Calculated properties

We ran vdW-DF-C09 on Sc5ZrN6 (C2/m) and found that its density of states within about 0.4 eV of the Fermi level is 0.129 states/eV per atom.

When a neutral La-on-Mg antisite defect (La_{Mg}) in Sr-Mg-La-In compound SrMgLaIn (F-43m, cubic) (supercell size: 32 atoms) is calculated with GGA-PBEsol, the density of states within about 0.4 eV of the Fermi level is 0.779 states/eV per atom.

We ran GGA-PBEsol on Pd substituting for Fe (Pd_{Fe}) in Fe2B (iron boride) (I4/mcm, tetragonal) (site fraction 1/16) and found that its density of states within about 0.4 eV of the Fermi level is 0.814 states/eV per atom, its spin polarisation near the Fermi level is -11.50 %, its net spin moment of the cell is 25.85 μB and its largest spin moment on one atom is 1.928 μB.

We ran r²SCAN+rVV10 on Ru5Rh7 (P2/m) and found that its density of states within about 0.4 eV of the Fermi level is 1.000 states/eV per atom.

We ran HSE on Zn substituting for Pd (Zn_{Pd}) in delta-Pd2Al3 (site fraction 1/18) and found that its density of states within about 0.4 eV of the Fermi level is 0.195 states/eV per atom.

We ran r²SCAN on a neutral Pd vacancy (V_{Pd}) (site 1 of 5) in Pd14InSb (palladium indium antimonide) (P4/mmm, tetragonal) (supercell size: 32 atoms) (remark: doubtful: the average over energy may be far from the value at the Fermi level itself, and can even change the other way) and found that its density of states within about 0.4 eV of the Fermi level is 1.018 states/eV per atom.

We ran MS-B86bl on Co2SnGe (cobalt tin germanide) (P2_1/c, monoclinic) and found that its density of states within about 0.4 eV of the Fermi level is 0.740 states/eV per atom.

When Zn substituting for Mn (Zn_{Mn}) (8-fold site) in Mn-Al compound Mn3Al4 (I4/mmm, tetragonal) (site fraction 1/15) is calculated with GGA-PBEsol, the density of states within about 0.4 eV of the Fermi level is 0.750 states/eV per atom, the spin polarisation near the Fermi level is -16.07 %, the net spin moment of the cell is 0.949 μB and the largest spin moment on one atom is 0.458 μB.